Relaxed structures from a DFT study of Pt on Si's site next to interstitial Li in Si (Fd-3m)

They can include metastable forms, forms that only their symmetry keeps from distorting, and reference structures, such as a clean host or a free molecule. Many lattices were held, and may come from another functional. Learned potentials proposed many of the starting structures, and made any amorphous part.

A supercell with the defect (1 Li, 1 Pt and 215 Si atoms, charge -1), relaxed in HSE06:
217
Lattice="16.3327 0 0 0 0 16.3327 0 -16.3327 0" pbc="T T T"
Si 11.566 -15.677 0.638
Si 14.275 -12.987 0.616
Si 6.132 -15.654 0.68
Si 0.72 -15.633 0.716
Si 3.407 -12.93 0.679
Si 8.852 -12.938 0.67
Si 0.673 -10.22 0.677
Si 6.125 -10.215 0.679
Si 11.568 -10.221 0.671
Si 3.399 -7.493 0.682
Si 8.843 -7.501 0.685
Si 14.29 -7.493 0.683
Si 0.685 -4.768 0.685
Si 6.123 -4.77 0.688
Si 14.285 -2.055 0.68
Si 3.418 -2.045 0.689
Si 8.826 -2.044 0.696
Si 11.534 -4.838 0.755
Si 4.766 -14.294 2.037
Si 10.222 -14.305 2.018
Si 15.64 -14.291 2.033
Si 2.04 -11.572 2.038
Si 7.49 -11.576 2.034
Si 12.934 -11.601 2.009
Si 4.765 -8.851 2.041
Si 10.211 -8.859 2.042
Si 15.652 -8.855 2.041
Si 2.041 -6.131 2.048
Si 7.489 -6.13 2.046
Si 15.653 -3.406 2.041
Si 12.924 -0.681 2.029
Si 12.933 -6.162 2.079
Si 4.769 -3.409 2.054
Si 10.192 -3.405 2.056
Si 2.057 -0.691 2.056
Si 7.475 -0.688 2.055
Si 3.407 -15.65 3.406
Si 8.854 -15.655 3.392
Si 14.286 -15.658 3.397
Si 0.672 -12.929 3.395
Si 6.126 -12.931 3.397
Si 11.569 -12.939 3.39
Si 3.401 -10.21 3.401
Si 8.845 -10.213 3.4
Si 14.286 -10.223 3.389
Si 0.675 -7.489 3.406
Si 6.123 -7.488 3.404
Si 11.564 -7.506 3.423
Si 3.399 -4.765 3.41
Si 8.843 -4.767 3.417
Si 14.29 -4.765 3.41
Si 0.677 -2.044 3.409
Si 6.122 -2.043 3.417
Si 11.57 -2.043 3.402
Si 2.034 -14.291 4.757
Si 7.492 -14.291 4.752
Si 12.929 -14.293 4.761
Si 4.764 -11.569 4.76
Si 10.212 -11.57 4.754
Si 15.649 -11.571 4.76
Si 12.932 -8.852 4.768
Si 2.041 -8.847 4.764
Si 7.487 -8.847 4.764
Si 4.764 -6.124 4.768
Si 10.211 -6.124 4.776
Si 15.652 -6.123 4.771
Si 2.038 -3.403 4.773
Si 7.489 -3.401 4.777
Si 12.931 -3.399 4.77
Si 4.758 -0.681 4.764
Si 10.212 -0.678 4.764
Si 15.648 -0.68 4.767
Si 0.676 -15.648 6.126
Si 6.12 -15.649 6.107
Si 11.569 -15.65 6.13
Si 3.395 -12.927 6.117
Si 8.848 -12.928 6.116
Si 14.289 -12.929 6.124
Si 0.675 -10.205 6.122
Si 6.124 -10.206 6.123
Si 11.567 -10.199 6.115
Si 3.401 -7.484 6.127
Si 8.845 -7.483 6.129
Si 14.286 -7.472 6.139
Si 0.673 -4.76 6.137
Si 6.125 -4.762 6.131
Si 11.568 -4.754 6.138
Si 3.404 -2.04 6.126
Si 8.853 -2.037 6.133
Si 14.285 -2.034 6.135
Si 4.765 -14.284 7.471
Si 10.203 -14.282 7.482
Si 15.644 -14.294 7.492
Si 2.037 -11.565 7.482
Si 7.49 -11.564 7.48
Si 12.925 -11.549 7.465
Si 4.764 -8.843 7.486
Si 10.211 -8.838 7.486
Si 15.649 -8.843 7.487
Si 2.04 -6.121 7.489
Si 7.49 -6.117 7.493
Si 12.934 -6.092 7.518
Si 4.766 -3.398 7.489
Si 10.222 -3.385 7.508
Si 15.649 -3.391 7.5
Si 2.049 -0.675 7.479
Si 7.471 -0.673 7.469
Si 12.93 -0.671 7.502
Si 3.414 -15.647 8.836
Si 8.819 -15.644 8.823
Si 0.679 -12.928 8.844
Si 6.117 -12.92 8.836
Si 11.572 -12.899 8.816
Si 3.395 -10.2 8.844
Si 8.848 -10.199 8.845
Si 14.289 -10.206 8.845
Si 0.672 -7.478 8.846
Si 6.126 -7.48 8.848
Si 3.406 -4.761 8.847
Si 0.69 -2.028 8.84
Si 6.132 -2.039 8.848
Si 14.283 -15.638 8.868
Si 11.569 -7.474 8.855
Si 8.852 -4.753 8.855
Si 14.275 -4.7 8.904
Si 11.561 -2.006 8.884
Si 2.065 -14.278 10.195
Si 7.475 -14.278 10.195
Si 12.884 -14.265 10.183
Si 4.765 -11.555 10.201
Si 10.203 -11.565 10.198
Si 15.645 -11.574 10.21
Si 2.034 -8.84 10.208
Si 7.491 -8.836 10.207
Si 12.929 -8.844 10.209
Si 4.766 -6.12 10.21
Si 10.221 -6.103 10.221
Si 15.64 -6.117 10.208
Si 2.049 -3.393 10.202
Si 7.499 -3.389 10.221
Si 4.769 -0.676 10.205
Si 15.679 -0.666 10.21
Si 10.18 -0.625 10.204
Si 12.938 -3.293 10.31
Si 11.552 -15.61 11.532
Si 0.721 -4.799 11.55
Si 0.712 -15.634 11.551
Si 6.13 -15.649 11.566
Si 3.414 -12.92 11.564
Si 8.818 -12.904 11.56
Si 14.284 -12.949 11.554
Si 0.677 -10.208 11.565
Si 6.119 -10.19 11.565
Si 11.569 -10.213 11.566
Si 3.407 -7.489 11.567
Si 8.854 -7.476 11.572
Si 14.286 -7.481 11.575
Si 6.132 -4.763 11.57
Si 11.565 -4.725 11.593
Si 3.411 -2.041 11.57
Si 8.869 -2.029 11.578
Si 14.34 -1.888 11.681
Si 4.769 -14.288 12.926
Si 10.177 -14.283 12.875
Si 15.683 -14.288 12.915
Si 2.05 -11.561 12.925
Si 7.47 -11.551 12.923
Si 12.93 -11.584 12.921
Si 4.758 -8.847 12.931
Si 10.212 -8.848 12.928
Si 15.648 -8.85 12.929
Si 2.057 -6.14 12.94
Si 7.473 -6.14 12.936
Si 12.924 -6.113 12.93
Si 4.771 -3.404 12.931
Si 15.71 -3.426 12.883
Si 2.05 -0.675 12.924
Si 7.49 -0.679 12.929
Pt 12.807 -0.667 12.917
Si 10.186 -3.408 12.975
Si 14.343 -15.759 14.131
Si 3.411 -15.653 14.291
Si 8.869 -15.661 14.278
Si 11.561 -12.966 14.255
Si 0.693 -12.921 14.278
Si 6.132 -12.932 14.289
Si 3.405 -10.209 14.289
Si 8.853 -10.216 14.287
Si 14.286 -10.218 14.284
Si 0.678 -7.493 14.293
Si 6.121 -7.501 14.293
Si 11.57 -7.486 14.293
Si 3.418 -4.772 14.295
Si 8.823 -4.782 14.294
Si 14.286 -4.766 14.306
Si 0.719 -2.055 14.305
Si 11.556 -2.076 14.316
Li 14.235 -2.079 14.331
Si 6.131 -2.042 14.292
Si 12.939 -14.392 15.54
Si 2.049 -14.285 15.643
Si 7.499 -14.305 15.639
Si 4.767 -11.573 15.648
Si 10.221 -11.591 15.635
Si 15.649 -11.583 15.641
Si 12.931 -8.853 15.649
Si 2.038 -8.857 15.653
Si 7.489 -8.86 15.651
Si 4.769 -6.137 15.658
Si 10.192 -6.14 15.654
Si 15.654 -6.127 15.656
Si 12.829 -3.482 15.729
Si 2.065 -3.416 15.666
Si 7.48 -3.411 15.66
Si 4.771 -0.682 15.654
Si 10.191 -0.727 15.651
Si 15.709 -0.632 15.672
